Simulation summary

Q: What does r²SCAN on r²SCAN+rVV10 geometries give for a surface Ga atom (bonded to 4 O, and to Cl of the adsorbate; 0.3 Å below the adsorbate-free surface's top heavy atom) beside intact adsorbed MoO2Cl2 on bare β-Ga<sub>2</sub>O<sub>3</sub> (010) surface (surface coverage 0.73 nm⁻²) (remark: the surface is metastable, as it has a lower form; at best metastable, as a reacted form is lower)?
A: The Bader charge on Ga in the ground state is 1.86 e and the Q<sub>Bader</sub> of Ga (final state, incl. core-hole charge) is 2.21 e.